First-principles data

r²SCAN predicts that orthorhombic Ra3GaN3 (space group Pnma, orthorhombic) (temperature: 300) has a lattice thermal conductivity along c at 300 K by the Boltzmann equation in r2SCAN of 0.59 W/(m K).
r²SCAN gives orthorhombic SrRu2H6 (space group Pnma, orthorhombic) (temperature: 300) a lattice thermal conductivity along c at 300 K by the Boltzmann equation in r2SCAN of 4.58 W/(m K).
r2SCAN+D4 gives 2H-WTe2 (space group P63/mmc, hexagonal) (temperature: 300) a lattice thermal conductivity along c at 300 K by the Boltzmann equation in r2SCAN of 1.50 W/(m K).
r²SCAN predicts that tetragonal GeSi3C4 (space group I-42m, tetragonal) (temperature: 300, grain: 20) has a lattice thermal conductivity along c at 300 K by the Boltzmann equation in r2SCAN of 177.28 W/(m K).
r²SCAN gives triclinic K4SnO4 (space group P-1, triclinic) (temperature: 300) a lattice thermal conductivity along c at 300 K by the Boltzmann equation in r2SCAN of 1.19 W/(m K).
r2SCAN+rVV10 predicts that Mg2SnSe4 (space group Cmmm) (temperature: 300) has a lattice thermal conductivity along c at 300 K by the Boltzmann equation in r2SCAN of 5.38 W/(m K).
r²SCAN predicts that ThVN3 (space group C2/c) (temperature: 300) has a lattice thermal conductivity along c at 300 K by the Boltzmann equation in r2SCAN of 5.11 W/(m K).
r²SCAN gives tetragonal GaAl3N4 (space group I-42m, tetragonal) (temperature: 300) a lattice thermal conductivity along c at 300 K by the Boltzmann equation in r2SCAN of 103.93 W/(m K).